First-principles data

We ran PBEsol on rock-salt MgO with 1 Be for Mg in 16 formula units ((111) film at +2% biaxial strain, space group Cm, pseudocubic axes a ≤ b ≤ c, single domain at 0 K and fixed strain) (remark: not checked against measurements; r2SCAN+rVV10 misses the rise in permittivity seen in real (Be,Mg)O films) and found that its effective out-of-plane k value over ±1 MV/cm is 11.1, its induced out-of-plane polarisation at a field of 1 MV/cm is 0.89 μC cm⁻² and its energy stored per unit volume at a through-thickness field of 1 MV/cm is 0.45 J/cm³.
We ran harmonic transition-state theory on RPBE//rev-vdW-DF2 on N<sub>2</sub>* dissociation to 2 N* on NH/Ru(0001) at a coverage of 9.8 NH/nm² (simulation cell of 1.02 nm² in the surface plane) (remark: the layer rearranges into a higher form than its reference, and a lower one may exist; the barrier may be too high, as the path starts above the reactants' lowest state; the reactant is unbound in this method, so this means little) and found that its log10 k<sub>fwd</sub> (s⁻¹) at 200 °C is -17.4, its log10 k<sub>fwd</sub> (s⁻¹) at 300 °C is -12.3 and its log10 k<sub>fwd</sub> (s⁻¹) at 400 °C is -8.7.